vdW-DF3-opt2 predicts that Pd2AuCu2 in Cmcm, #63 (remark: doubtful: the cell and its end members may not have kept one structure) has a mixing enthalpy with respect to I4/mmm Au3Cu2 and I4/mmm Pd3Cu2 of -46.06 meV per atom.